{"formula": "amorphous InGaZnO4 of low density (4.75 g/cm³)", "case": "O atom (bonded to 2 In, 1 Ga and 1 Zn; 2.41 Å from the defect) at an O vacancy (charge 0; the missing O was bonded to 2 In, 1 Ga and 1 Zn; nearest metals Ga at 2.0 Å, Zn at 2.5 Å, In at 2.6 Å, In at 2.9 Å and Zn at 3.3 Å)", "xc": "HSE06 on r2SCAN geometries", "remark": "such values missed their lab check; a learned potential made the glass", "¹⁷O C_Q [MHz]": -3.30}
{"formula": "(101) surface of α-cristobalite SiO2 with 4.9 fluorine atoms per square nanometer", "case": "etch step (*O)2SiF2 + CH3F(g) → (*O)SiF3 + *OCH3 (CH3F breaking the Si-O back bond; once the site has reacted with 1 HF), 1.63 nm² cell", "xc": "HSE06-D3(BJ)//r2SCAN+rVV10", "remark": "not checked against measurements", "binding energy of the reactant to the surface (negative if bound) [eV]": -0.23, "ΔE_rxn from isolated reactants to product [eV]": -0.23, "ΔEr for the best of the sites examined (separated reactants to product) [eV]": -0.34}
{"formula": "hydrogen-passivated Si(100)-2×1 surface with one hydrogen atom on each dimer atom", "case": "etch step (*Si)2(*SiH)CH + HCl(g) → (*Si)(*SiH)CH2 + *SiCl (HCl breaking the C-Si back bond; C in place of the reacting Si atom), 1.18 nm² cell", "xc": "r2SCAN+rVV10", "remark": "its k-points omit Γ, so the gap may be too wide", "highest occupied level of the slab relative to the vacuum level before reaction [eV]": -5.20, "pre-reaction lowest unoccupied energy level of the slab with respect to vacuum [eV]": -3.55}
{"formula": "clean Ru(0001)", "case": "surface Ru atom (bonded to 9 Ru, and to Ti of the adsorbate; 0.1 Å below the adsorbate-free surface's top heavy atom) beside intact adsorbed TiCl4, coverage 0.99 per nm²", "xc": "RPBE ΔSCF on r2SCAN+rVV10 geometries", "remark": "its lab check passed, but had no case like this", "Fermi-referenced Ru 3d5/2 XPS binding energy calibrated to a single measured peak [eV]": 279.55, "ΔBE(Ru 3d5/2) vs. the substrate peak [eV]": -0.45}